Computed values

When a threefold-coordinated Ge atom with one dangling bond and three O neighbours, near the interface between GeO2 and Ge(111) (d_int = 5.9 Å (in a-GeO2, from interface #2)) is calculated with HISS (remark: one site in one model; shallow levels aren't counted; its depth differs with its charge), the equilibrium charge state at EF = E_VBM of Ge is 1 e and the stable charge state at the Ge CBM is -1 e.